DFT results

Task: estimate the RPBE//rev-vdW-DF2 result for Hf(CpH)Cl adsorbed on Hf/N-terminated HfN(100) (remark: the same calculation in rev-vdW-DF2 missed its lab check).
Answer: formation energy (against Hf(s), CH4(g), HCl(g) and H2(g)) 4.30 eV

Q: What does optB88-vdW//rev-vdW-DF2 give for CH₃CCH₂N(CH₃)CH₃ adsorbed on the Al-terminated Ni₂Al₃(10-11) surface (remark: the same calculation in rev-vdW-DF2 missed its lab check)?
A: The formation energy (against CH4(g), NH3(g) and H2(g)) is 2.92 eV.

Task: estimate the optB88-vdW//rev-vdW-DF2 result for SiHI2 adsorbed on Si-terminated C54-TiSi2(111) precovered with 3.9 (Cp) per nm² (surface cell area 1.82 nm²) (remark: the same calculation in rev-vdW-DF2 missed its lab check on clean surfaces; the layer rearranges into a higher form than its reference, and a lower one may exist; an adsorbed state may be short-lived; the layer has a lower arrangement that the search missed).
Answer: formation energy (against HI(g), SiH4(g) and H2(g)) -1.35 eV

Task: estimate the rev-vdW-DF2 result for SiH2Cl adsorbed on Si-terminated IrSi(011) (axes b < a < c) precovered with 2.5 CH2CHCH2 per nm² (surface cell area 1.57 nm²) (remark: this method missed its lab check on clean surfaces).
Answer: formation energy (against SiH4(g), HCl(g) and H2(g)) -2.56 eV and change in adsorption energy from the clean surface (positive if weaker) -0.13 eV